| Crystal | Case | Method | Remark | Calculated energy gap change due to doping, between the band edges of host character [eV] |
|---|---|---|---|---|
| cubic ZnS (F-43m) with Br at 1.56% of the S positions and a dopant density of 4.0 × 10²⁰ /cm³ | neutral dopants arranged periodically, fixed undoped r2SCAN cell, without spin-orbit interaction | TASK on r2SCAN geometries | the same calculation in HSE06 missed its lab check | -0.043 |